We ran transition-state theory on optB88-vdW//r2SCAN+rVV10 on MoF6 adsorbed on a full inhibitor layer of (dimethylamino)trimethylsilane (bound by SiMe3(NMe2) → SiC5H14N* + ½ H2; 2.0 per nm²) on bare Mo(110) surface (surface cell area 1.54 nm²) (remark: not checked against measurements; with estimated vibrations) and found that its activation energy for molecular desorption from the Arrhenius equation at 400 °C is 2.20 eV, its log10 of the first-order rate constant for molecular desorption in s⁻¹ at 250 °C is -5.0, its log10 of the first-order rate constant for molecular desorption in s⁻¹ at 400 °C is -0.2 and its log10 of the first-order rate constant for molecular desorption in s⁻¹ at 550 °C is 2.8.
We ran transition-state theory on rev-vdW-DF2//r2SCAN+rVV10 on the reaction Ru(dmbd)(CO)3 → C9H9O3Ru* + H* (by C-H scission; Ru(dmbd)(CO)3 = tricarbonyl(2,3-dimethylbutadiene)ruthenium) on clean tungsten-terminated WC(0001) (A = 0.88 nm², P = 10 Pa) (remark: this method missed its lab check on sticking probabilities; a lower path may exist; crowded by its periodic images; with estimated vibrations) and found that its common logarithm of the net per-site reaction rate in s⁻¹ at 150 °C, competition from other reactions ignored is 4.2, its common logarithm of the net per-site reaction rate in s⁻¹ at 250 °C, competition from other reactions ignored is 4.1, its common logarithm of the net per-site reaction rate in s⁻¹ at 350 °C, competition from other reactions ignored is 4.1 and its common logarithm of the net per-site reaction rate in s⁻¹ at 450 °C, competition from other reactions ignored is 4.1.
When the reaction RuCp2 → C10H9Ru* + H* (by C-H scission, and then H2O leaves to the gas, taking the surface's OH with it; RuCp2 = bis(cyclopentadienyl)ruthenium) on amorphous MoO3 with 4.1 OH per nm² (a model of molybdenum's native oxide) (1.46 nm² cell, gas at 10 Pa) is calculated with transition-state theory on HSE06-D3(BJ)//r2SCAN+rVV10 (remark: r2SCAN+rVV10 missed its lab check on sticking probabilities; a lower path may exist; a spin crossing wasn't calculated; a structure isn't fully relaxed; an electron probably moves on adsorption; an upper limit; from a constrained structure, not a true saddle; its electronic state is in doubt; one patch of a glass that a learned potential made; the adsorbed molecule is an ion; the path was followed in a higher electronic state; with estimated vibrations), the common logarithm of the net per-site reaction rate in s⁻¹ at 150 °C, competition from other reactions ignored is -10.6, the common logarithm of the net per-site reaction rate in s⁻¹ at 250 °C, competition from other reactions ignored is -6.5, the common logarithm of the net per-site reaction rate in s⁻¹ at 350 °C, competition from other reactions ignored is -5.0 and the common logarithm of the net per-site reaction rate in s⁻¹ at 450 °C, competition from other reactions ignored is -4.2.
When an inhibitor layer of benzaldehyde (bound by benzaldehyde → benzaldehyde*) on clean TiN(100) (surface cell area 1.78 nm²) is calculated with rev-vdW-DF2//r2SCAN+rVV10 (remark: r2SCAN+rVV10 missed its lab check on layers' densities and losses), the differential reaction energy per molecule between coverages of 0 and 0.6 nm⁻² is -1.60 eV.
We ran transition-state theory on rev-vdW-DF2//r2SCAN+rVV10 on the reaction Ru(CO)3(tmm·H)* + H2 → Ru(CO)2(tmm·H)(H2)* + CO on Si(100)-(2×1), with one H on each dimer atom, carrying the product of Si-H* + Ru(tmm)(CO)3 → Si-Ru(CO)3(tmm·H)* (A = 1.18 nm², P = 10 Pa) (remark: not checked against measurements; from a constrained structure, not a true saddle; the precursor's own reaction is doubtful; with estimated vibrations) and found that its base-10 logarithm of the unimolecular rate constant from the adsorbed state in s⁻¹ at 250 °C is -2.8.
We ran transition-state theory on optB88-vdW//r2SCAN+rVV10 on the reaction MoCl5 → MoCl4* + Cl* at a full inhibitor layer of bis(dimethylamino)dimethylsilane (bound by SiMe2(NMe2)2 + H* → SiC4H12N* + C2H7N; 1.7 per nm²), less one molecule per cell, on amorphous HfO2 with 6.7 OH per nm² (1.19 nm² cell, gas at 10 Pa) (remark: not checked against measurements; from a constrained structure, not a true saddle; in the adsorbed product the ligand only bridges to the surface; its electronic state is in doubt; no saddle was found; one patch of a glass that a learned potential made; the product can fall back, so it assumes a further step that takes 1 s; with estimated vibrations) and found that its common logarithm of the net per-site reaction rate in s⁻¹ at 250 °C, competition from other reactions ignored is 4.1, its common logarithm of the net per-site reaction rate in s⁻¹ at 400 °C, competition from other reactions ignored is 1.0 and its common logarithm of the net per-site reaction rate in s⁻¹ at 550 °C, competition from other reactions ignored is -1.7.
We ran transition-state theory on rev-vdW-DF2//r2SCAN+rVV10 on the reaction [C5H6O2]H* + CoCp2 → [C5H6O2]Co(C5H5)* + CpH (CoCp2 = bis(cyclopentadienyl)cobalt) at a full inhibitor layer of acetylacetone (enol) (bound by Hacac → C5H7O2* + ½ H2; 2.5 per nm²) on bare Ru(0001) (1.57 nm² cell, gas at 10 Pa) (remark: not checked against measurements; with estimated vibrations) and found that its common logarithm of the net per-site reaction rate in s⁻¹ at 150 °C, competition from other reactions ignored is -14.8, its common logarithm of the net per-site reaction rate in s⁻¹ at 250 °C, competition from other reactions ignored is -12.1 and its common logarithm of the net per-site reaction rate in s⁻¹ at 350 °C, competition from other reactions ignored is -10.3.
When the reaction MoF6 → MoF5* + F* at a full inhibitor layer of butylphosphonic acid (bound by BuPO3H2 + OH* → PC4H10O3* + H2O; 5.4 per nm²), less one molecule per cell, on amorphous Al2O3 with 7.2 OH per nm² (1.11 nm² cell) is calculated with HSE06-D3(BJ)//r2SCAN+rVV10 (remark: not checked against measurements; a higher saddle may lie on the way; an unconfirmed saddle; one patch of a glass that a learned potential made; the reference layer relaxed to a lower form; the slab has a lower form), the inhibitor-induced shift in transition-state energy (inhibited minus uninhibited surface, each at its best site) is 1.31 eV.
We ran transition-state theory on optB88-vdW//r2SCAN+rVV10 on the reaction CoCp(CO)2 → Co(C5H5)(CO)* + CO (CoCp(CO)2 = dicarbonyl(cyclopentadienyl)cobalt) at a full inhibitor layer of bis(dimethylamino)dimethylsilane (bound by SiMe2(NMe2)2 + H* → SiC4H12N* + C2H7N; 2.1 per nm²), less one molecule per cell, on a-SiO2 with an OH site density of 4.1 sites/nm² (A = 1.45 nm², P = 10 Pa) (remark: not checked against measurements; one patch of a glass that a learned potential made; the reference layer relaxed to a lower form; the slab has a lower form; with estimated vibrations) and found that its common logarithm of the net per-site reaction rate in s⁻¹ at 150 °C, competition from other reactions ignored is -15.9, its common logarithm of the net per-site reaction rate in s⁻¹ at 250 °C, competition from other reactions ignored is -12.7 and its common logarithm of the net per-site reaction rate in s⁻¹ at 350 °C, competition from other reactions ignored is -10.6.
We ran rev-vdW-DF2//r2SCAN+rVV10 on the reaction WF6 → WF5* + F* at a full inhibitor layer of aniline (bound by aniline → C6H6N* + ½ H2; 2.7 per nm²) on bare W(110) (1.48 nm² cell) (remark: not checked against measurements; the inhibitors move aside, over an unknown barrier; the top may be a constrained point on the way into the layer) and found that its transition-state energy relative to the separated reactants is -0.54 eV and its inhibitor-induced shift in transition-state energy (inhibited minus uninhibited surface, each at its best site) is 1.04 eV.
We ran r2SCAN+rVV10 on the reaction Ru(chd)(cymene·H)* + H2 → Ru(cymene·H)(H2)* + chd on amorphous WO3 with 4.1 OH per nm² (a model of tungsten's native oxide), carrying the product of O-H* + Ru(cymene)(chd) → O-Ru(chd)(cymene·H)* (1.46 nm² cell) (remark: not checked against measurements; one patch of a glass that a learned potential made) and found that its ΔE, separated reactants → separated products is 0.85 eV.
We ran optB88-vdW//r2SCAN+rVV10 on tricarbonyl(trimethylenemethane)ruthenium adsorbed on a full inhibitor layer of 3-hexyne (bound by hexyne + H* → C6H11*; 2.8 per nm²), less one molecule per cell, on wurtzite CoO(0001) with 5.7 bridging OH per nm² (a model of cobalt's native oxide) (1.40 nm² cell) (remark: not checked against measurements; this method nearly closes the oxide's gap) and found that its adsorption energy of the intact molecule, negative when bound is -0.80 eV.
We ran transition-state theory on rev-vdW-DF2//r2SCAN+rVV10 on the reaction C6H6N* + H2 → aniline + H* at a full inhibitor layer of aniline (bound by aniline → C6H6N* + H*; 4.5 per nm²) on clean TiSi2(001) with the C54 structure (A = 1.57 nm², P = 10 Pa) (remark: r2SCAN+rVV10 missed its lab check on layers' densities and losses; the slab has a lower form) and found that its Arrhenius activation energy at 250 °C, relative to the adsorbed state is 0.94 eV, its base-10 logarithm of the unimolecular rate constant from the adsorbed state in s⁻¹ at 250 °C is 3.3 and its log10 of the reaction probability at 250 °C is -12.0.
When the reaction [C6H8]H* + RuO4 → [C6H8]ORuO2(OH)* at a full inhibitor layer of 1-hexyne (bound by BuCCH → C6H9* + ½ H2; 6.1 per nm²) on bare Cu(111) surface (A = 1.48 nm², P = 10 Pa) is calculated with transition-state theory on rev-vdW-DF2//r2SCAN+rVV10 (remark: not checked against measurements; an unconfirmed saddle; each molecule is taken to wait as the bound ion; the adsorbed precursor is ionized, so this holds only at about one per cell; with estimated vibrations), the base-10 logarithm of the unimolecular rate constant from the adsorbed state in s⁻¹ at 250 °C is 0.2.
When the reaction O-H* + HfCl4 → O-HfCl3* + HCl at a full inhibitor layer of acetic acid (bound by AcOH + OH* → C2H3O2* + H2O; 4.5 per nm²), less one molecule per cell, on hydroxylated monoclinic ZrO2(-111), with 4.5 bridging OH per nm² (1.33 nm² cell) is calculated with rev-vdW-DF2//r2SCAN+rVV10 (remark: not checked against measurements), the transition-state energy relative to the separated reactants is -1.17 eV, the transition-state energy relative to the adsorbed state is 0.68 eV, the inhibitor-induced shift in transition-state energy (inhibited minus uninhibited surface, each at its best site) is 0.78 eV, the E(adsorbed products) − E(separated reactants) is -1.31 eV and the ΔE, separated reactants → separated products is -0.73 eV.
When the reaction Ru(C5H5)(CO)2* + H2 → RuH(C5H5)(CO)2* + H* (with that H on an atom that held the fragment) on β-Si3N4(0001) with 6.0 OH and 6.0 NH per nm², carrying the product of O-H* + RuCpEt(CO)2 → O-Ru(C5H5)(CO)2* + C2H6 (A = 1.50 nm², P = 10 Pa) is calculated with transition-state theory on rev-vdW-DF2//r2SCAN+rVV10 (remark: not checked against measurements; a by-product's leaving isn't counted; a product has no bond to the surface, and might desorb; other bonds change too; the slab has a lower form), the common logarithm of the net per-site reaction rate in s⁻¹ at 150 °C, competition from other reactions ignored is -13.2, the common logarithm of the net per-site reaction rate in s⁻¹ at 250 °C, competition from other reactions ignored is -10.0, the common logarithm of the net per-site reaction rate in s⁻¹ at 350 °C, competition from other reactions ignored is -7.9 and the common logarithm of the net per-site reaction rate in s⁻¹ at 450 °C, competition from other reactions ignored is -7.4.
When MoCl5 adsorbed on a full inhibitor layer of pyridine (bound by pyridine → C5H4N* + ½ H2; 5.2 per nm²), less one molecule per cell, on bare TaN(100) (cubic, distorted) (surface cell area 1.54 nm²) is calculated with transition-state theory on rev-vdW-DF2//r2SCAN+rVV10 (remark: not checked against measurements; each molecule is taken to wait as the bound ion; its electronic state is in doubt; the adsorbed precursor is ionized, so this holds only at about one per cell; the ideal slab's distortion is peculiar to this cell; with estimated vibrations), the activation energy for molecular desorption from the Arrhenius equation at 400 °C is 1.81 eV, the log10 of the first-order rate constant for molecular desorption in s⁻¹ at 250 °C is -0.6, the log10 of the first-order rate constant for molecular desorption in s⁻¹ at 400 °C is 3.3 and the log10 of the first-order rate constant for molecular desorption in s⁻¹ at 550 °C is 5.8.
We ran transition-state theory on HSE06-D3(BJ)//r2SCAN+rVV10 on the reaction Ru(cymene)(chd·H)* + H2 → RuH(cymene)(chd·H)* + H* (with that H on an atom that held the fragment, and then RuC16H24 leaves to the gas) on amorphous TiO2 at an OH density of 4.1 per nm² on which Ru(cymene)(chd) has bound as O-Ru(cymene)(chd·H)* by taking H from a surface O-H* (A = 1.46 nm², P = 10 Pa) (remark: not checked against measurements; a lower path may exist; one patch of a glass that a learned potential made) and found that its base-10 logarithm of the unimolecular rate constant from the adsorbed state in s⁻¹ at 250 °C is 0.5.
When the reaction MoO2Cl2 → MoOCl2* + O* at a full inhibitor layer of (dimethylamino)trimethylsilane (bound by SiMe3(NMe2) → SiC5H14N* + ½ H2; 0.9 per nm²) on NiSi(010) without adsorbates, in the Pnma convention that takes b as the shortest axis (A = 1.13 nm², P = 10 Pa) is calculated with transition-state theory on r2SCAN+rVV10 (remark: not checked against measurements; from a constrained structure, not a true saddle; the product can fall back, so it assumes a further step that takes 1 s; the slab has a lower form; with estimated vibrations), the common logarithm of the net per-site reaction rate in s⁻¹ at 250 °C, competition from other reactions ignored is 2.4, the common logarithm of the net per-site reaction rate in s⁻¹ at 400 °C, competition from other reactions ignored is 1.8 and the common logarithm of the net per-site reaction rate in s⁻¹ at 550 °C, competition from other reactions ignored is 1.5.
When MoO2Cl2 adsorbed on a full inhibitor layer of butylphosphonic acid (bound by BuPO3H2 → PC4H10O3* + ½ H2; 4.8 per nm²), less one molecule per cell, on bare Pt(111) surface (surface cell area 1.67 nm²) is calculated with optB88-vdW//r2SCAN+rVV10 (remark: not checked against measurements; includes a rearrangement of the surface; the reference layer relaxed to a lower form), the adsorption energy of the intact molecule, negative when bound is -1.83 eV.
When the reaction Ge-H* + Ru(EtCp)2 → Ge-Ru(EtCp)* + EtCpH (Ru(EtCp)2 = bis(ethylcyclopentadienyl)ruthenium) on Si0.5Ge0.5(100):OH,H with OH on Si and H on Ge in each dimer, alternating sides along the row (A = 1.22 nm², P = 10 Pa) is calculated with transition-state theory on r2SCAN+rVV10 (remark: not checked against measurements; one random arrangement of the alloy), the Arrhenius activation energy of the gaseous product's desorption step, 250 °C is 1.67 eV, the log10(ν_des / s⁻¹) of the gaseous product at 250 °C is 19.4 and the log10 of the rate coefficient for desorption of the gaseous product in s⁻¹ at 250 °C is 3.4.
When the reaction Mo(PhEt)2 → Mo(PhEt)* + PhEt* (Mo(PhEt)2 = bis(ethylbenzene)molybdenum) on bare Co(0001) (1.47 nm² cell, gas at 10 Pa) is calculated with transition-state theory on rev-vdW-DF2//r2SCAN+rVV10 (remark: this method missed its lab check on sticking probabilities; a structure isn't fully relaxed; crowded by its periodic images; from a constrained structure, not a true saddle; the adsorbed molecule has a nearly broken bond; with estimated vibrations), the common logarithm of the net per-site reaction rate in s⁻¹ at 150 °C, competition from other reactions ignored is 4.2, the common logarithm of the net per-site reaction rate in s⁻¹ at 250 °C, competition from other reactions ignored is 4.1, the common logarithm of the net per-site reaction rate in s⁻¹ at 350 °C, competition from other reactions ignored is 4.1 and the common logarithm of the net per-site reaction rate in s⁻¹ at 450 °C, competition from other reactions ignored is 4.0.
When the reaction O-H* + Hf(NMe2)4 → O-Hf(NMe2)3* + HNMe2 (Hf(NMe2)4 = tetrakis(dimethylamido)hafnium) at a full inhibitor layer of aniline (bound by aniline + OH* → C6H6N* + H2O; 4.9 per nm²), less one molecule per cell, on hydroxylated wurtzite ZnO(0001), with 5.6 bridging OH per nm² (1.44 nm² cell, gas at 10 Pa) is calculated with transition-state theory on optB88-vdW//r2SCAN+rVV10 (remark: not checked against measurements; from a constrained structure, not a true saddle; its electronic state is in doubt; the final products' energy is unknown; the polar slab has an unscreened field; with estimated vibrations), the common logarithm of the net per-site reaction rate in s⁻¹ at 150 °C, competition from other reactions ignored is -43.1, the common logarithm of the net per-site reaction rate in s⁻¹ at 250 °C, competition from other reactions ignored is -36.3 and the common logarithm of the net per-site reaction rate in s⁻¹ at 350 °C, competition from other reactions ignored is -31.7.
When the reaction O-H* + MoOCl4 → O-MoOCl3* + HCl on rutile SnO2(110), hydroxylated (terminal OH: 4.7 nm⁻², bridging OH: 4.7 nm⁻²) (surface cell area 1.29 nm²) is calculated with r2SCAN+rVV10 (remark: other bonds change too; sensitive to the slab's thickness), the Mo–O bond length of the newly formed bond in the product is 1.77 Å.